r2SCAN gives CeIrSi3 (space group I4mm) (on the lattice of LuIrSi3) a density of states within about 0.2 eV of the Fermi level of 0.820 states/eV per atom.

PBEsol predicts that Zr$_{2}$Fe$_{2}$Al (space group Immm, no. 71) (+3% uniaxial deformation along [100]) has a density of states within about 0.2 eV of the Fermi level of 0.755 states/eV per atom, an energy relative to the unstrained cell of 5.424 meV/atom and a uniaxial stress, positive in tension of 3.785 GPa.

vdW-DF3-opt1 predicts that Rh$_{2}$PtAl$_{3}$ (space group P4/mmm, no. 123) (constrained to the Rh$_{2}$CuAl$_{3}$ lattice) has a density of states within about 0.2 eV of the Fermi level of 0.450 states/eV per atom.

LDA predicts that In$_{4}$N$_{2}$PAs (space group Pm, no. 6) ([010], [001] shear strain component = +2.25%) has a density of states within about 0.2 eV of the Fermi level of 0.156 states/eV per atom, an energy relative to the unstrained cell of 1.042 meV/atom and a shear stress of 0.690 GPa.

optB86b-vdW predicts that In4Se3 (space group R-3m) (on the lattice of In4Te3) has a density of states within about 0.2 eV of the Fermi level of 0.482 states/eV per atom.

rVV10 gives CrAsS$_{4}$ (space group C2/m, no. 12) a density of states within about 0.2 eV of the Fermi level of 0.555 states/eV per atom, a spin polarisation near the Fermi level of 37.57 %, a shear modulus (Hill average) of 19.96 GPa, a Young's modulus (Hill average) of 52.18 GPa, a largest spin moment on one atom of 2.251 μB and a Poisson's ratio (Hill average) of 0.307.

WC predicts that NiInSn (space group I4/mmm) has a density of states within about 0.2 eV of the Fermi level of 0.412 states/eV per atom.

PBEsol predicts that MgFePt2 (space group P4/mmm) (+1% biaxial strain in the (001) plane, other dimensions held) has a density of states within about 0.2 eV of the Fermi level of 0.531 states/eV per atom, a mean Fermi velocity of 4.936 10⁵ m/s, a spin polarisation near the Fermi level of -47.89 %, a largest spin moment on one atom of 3.016 μB, an energy relative to the unstrained cell of 3.325 meV/atom and a mean in-plane stress, positive in tension of 3.712 GPa.

r2SCAN+rVV10 predicts that Al$_{3}$Ni$_{2}$ (space group Immm, no. 71) ((100)-plane biaxial strain: +2%, cell clamped out of plane) has a density of states within about 0.2 eV of the Fermi level of 0.426 states/eV per atom, an energy relative to the unstrained cell of 10.55 meV/atom and a mean in-plane stress, positive in tension of 6.195 GPa.

HSE06 predicts that Pt2 Rh1 Sc1 (space group P4/mmm, tetragonal) has a density of states within about 0.2 eV of the Fermi level of 0.598 states/eV per atom, a mean Fermi velocity of 5.646 10⁵ m/s, a shear modulus (Hill average) of 113.0 GPa, a Young's modulus (Hill average) of 289.1 GPa, an elastic constant C11 of 328.2 GPa and an elastic constant C12 of 164.1 GPa.

WC predicts that layered LiMoO$_{2}$ (space group R-3m, no. 166) (at 2 GPa) has a density of states within about 0.2 eV of the Fermi level of 0.242 states/eV per atom and a mean Fermi velocity of 6.572 10⁵ m/s.

LDA predicts that Ni$_{2}$Sn (space group P4/nmm, no. 129) has a density of states within about 0.2 eV of the Fermi level of 0.517 states/eV per atom.

LDA predicts that ordered Ba$_{2}$As$_{0.5}$P$_{0.5}$ (space group P4/mmm, no. 123) has a density of states within about 0.2 eV of the Fermi level of 0.877 states/eV per atom.

r2SCAN gives TeSe$_{2}$ (space group Cmmm, no. 65) a density of states within about 0.2 eV of the Fermi level of 0.611 states/eV per atom and a mean Fermi velocity of 4.168 10⁵ m/s.

PBEsol predicts that PtTe2 (space group P-3m1) (+1.5% shear strain between [1-100] and [11-20]) has a density of states within about 0.2 eV of the Fermi level of 0.418 states/eV per atom, a mean Fermi velocity of 5.803 10⁵ m/s, an energy relative to the unstrained cell of 0.982 meV/atom and a shear stress of 0.839 GPa.

MS-PBEl predicts that InGa4As2Sb3 (space group R3m) has a density of states within about 0.2 eV of the Fermi level of 0.029 states/eV per atom.

BEEF-vdW predicts that BaPdNiSi (space group R3m, no. 160) (constrained to the BaPdNiGa lattice) has a density of states within about 0.2 eV of the Fermi level of 0.711 states/eV per atom and a mean Fermi velocity of 4.442 10⁵ m/s.

rev-vdW-DF2 gives Hf$_{3}$AgGa$_{2}$ (space group P4/mmm, no. 123) a density of states within about 0.2 eV of the Fermi level of 0.715 states/eV per atom.

TPSS predicts that NaZr$_{2}$AsTe$_{2}$ (space group R-3m, no. 166) has a density of states within about 0.2 eV of the Fermi level of 0.319 states/eV per atom.

BEEF-vdW gives ScAgZnAl (space group F-43m, no. 216) (constrained to the ScCuZnAl lattice) a density of states within about 0.2 eV of the Fermi level of 0.289 states/eV per atom, a mean Fermi velocity of 7.972 10⁵ m/s, a Drude plasma energy (mean over directions) of 5.671 eV and a resistivity times mean free path, ρλ (mean over directions) of 12.19 10⁻¹⁶ Ω m².

HSE06 gives LaNiCuSi (space group P63mc) (on the lattice of SrNiCuSi) a density of states within about 0.2 eV of the Fermi level of 0.535 states/eV per atom.

PBEsol predicts that Zr$_{2}$GaSb$_{3}$ (space group P-4m2, no. 115) ([100], [001] shear strain component = +2.4%) has a density of states within about 0.2 eV of the Fermi level of 0.364 states/eV per atom, an energy relative to the unstrained cell of 2.512 meV/atom and a shear stress of 1.524 GPa.

HSE06 predicts that MgSnTe$_{2}$ (space group R-3m, no. 166) (at 1.5 GPa) has a density of states within about 0.2 eV of the Fermi level of 0.014 states/eV per atom.

r2SCAN gives WRu2Zn (space group Fm-3m) a density of states within about 0.2 eV of the Fermi level of 0.119 states/eV per atom, a Drude plasma energy (mean over directions) of 2.453 eV and a resistivity times mean free path, ρλ (mean over directions) of 44.38 10⁻¹⁶ Ω m².